DFT results

Calculations on Fe_i in Al3InP4 (P-43m, #215) (an ordered alloy) with r2SCAN yield a Bader charge of the Fe atom (defect charge +3) of 0.84 e, a Bader charge of the Fe atom (defect charge +2) of 0.70 e, a Bader charge of the Fe atom (defect charge +1) of 0.42 e and a Bader charge of the Fe atom (defect charge 0) of -0.02 e.